Simulation summary

Q: What does HSE06 + SOC give for electrons in Ba3(BO3)P [P63/mmc]?
A: The peak thermoelectric power factor per relaxation time at 900 K is 41 ×10¹⁰ W/(m K² s).

Task: estimate the r2SCAN with hybrid band edges result for amorphous CaO on Ge7Sn (remark: a learned potential made the glass; this method failed its lab check).
Answer: conduction band offset (CaO minus Ge7Sn) 2.777 eV

Q: What does r²SCAN give for the 193Ir Mössbauer spectrum of Ca3Mn2Ir2O12 [P1]?
A: The average Mössbauer isomer shift (IS) referenced to iridium metal is 0.03 mm/s.

Task: estimate the r2SCAN + SOC result for Cu2Pd8V [C2/m].
Answer: MAE density 0.61 MJ/m³ and magnetic anisotropy energy (MAE) 0.59 meV per magnetic atom

Q: What does r2SCAN with HSE06 band edges give for the point defect Mn(Zn) in B6O13Zn4 [I-43m] (at the chemical potential limit most favorable to the defect)?
A: The formation energy at the VBM for charge state 0 is 0.05 eV.

Task: estimate the r²SCAN result for Si2ON2 [Cmc21].
Answer: powder SHG coefficient 0.75 pm/V, max. d_SHG (all polarizations parallel) 1.05 pm/V and Miller's delta 0.069 pm/V

Q: What does r2SCAN+rVV10 give for Ca6AuN [C2/m]?
A: The magnitude of e²qQ/h at the N site is 0.180 MHz and the highest NQR transition frequency for N is 0.159 MHz.

Q: What does r2SCAN + SOC give for IrPt4V5 [P4/mmm]?
A: The MAE density is 0.18 MJ/m³ and the magnetic anisotropy energy (MAE) is 0.032 meV per magnetic atom.

Task: estimate the DD-RSH-CAM result for Zn vacancy in ZnSnSbAs [Cc] (remark: further charges may be stable).
Answer: (0/−2) CTL above the VBM 0.11 eV and (0/−2) CTL below the CBM 0.47 eV

Task: estimate the r2SCAN + SOC result for hole transport in BiSb3Te6 [R-3m] (remark: The undoped crystal's own electrons and holes change the coefficient by 10 μV/K or more up to 10¹⁸ per cm³ at 300 K, up to 10¹⁹ at 600 K and up to 10²⁰ at 900 K, and the second set's often at heavier doping and lower temperature too. Those values hang on the gap, and on giving electrons and holes the same relaxation time. r2SCAN usually makes a gap too narrow. HSE06 gives these bands a gap of 0.14 eV).
Answer: Seebeck coefficient (1e+21 cm⁻³ doping, 300 K) 30 μV/K

Q: What does r2SCAN + SOC give for Ni2Rh2Zn [C2/m]?
A: The orbital moment μ_L of Ni with magnetisation parallel to [401] is 0.046 μ_B, the orbital moment μ_L of Rh with magnetisation parallel to [401] is 0.025 μ_B and the Rh orbital moment for magnetization along the b axis is 0.041 μ_B.

Q: What does r²SCAN give for Cs3NaO9Os2 [P63/mmc]?
A: The magnitude of e²qQ/h at the Os site is 338 MHz and the highest NQR transition frequency for Os is 169 MHz.